DFT results

Q: What does r²SCAN give for a Zr substitutional on Al (ZrAl) in ordered Sc$_{0.125}$Al$_{0.875}$N in Cm (ordered alloy, Wyckoff position 2a, coordinated by 4 N at an average distance of 1.91 Å) (remark: this charge state isn't settled)?
A: The nearest-neighbour Zr–N distance, charge state -1 is 2.06 angstrom and the off-center distance of the Zr dopant, charge state -1 is 0.19 angstrom.

Task: estimate the DD-RSH-CAM result for a Zr substitutional on Ta (ZrTa) in tantalum(V) nitride in Cmcm (at the 4c position, 6 × N at ⟨d⟩ = 2.08 Å).
Answer: nearest-neighbour Zr–N distance, charge state +3 2.10 angstrom and off-center distance of the Zr dopant, charge state +3 0.16 angstrom

Q: What does DD-RSH-CAM give for a Zr substitutional on B (ZrB) in Al$_7$BN$_8$ in Cm (alloy with an ordered atomic arrangement)?
A: The nearest-neighbour Zr–N distance, charge state +1 is 2.05 angstrom, the off-center distance of the Zr dopant, charge state +1 is 0.18 angstrom, the nearest-neighbour Zr–N distance, charge state 0 is 2.09 angstrom, the off-center distance of the Zr dopant, charge state 0 is 0.33 angstrom, the nearest-neighbour Zr–N distance, charge state -1 is 2.05 angstrom and the off-center distance of the Zr dopant, charge state -1 is 0.20 angstrom.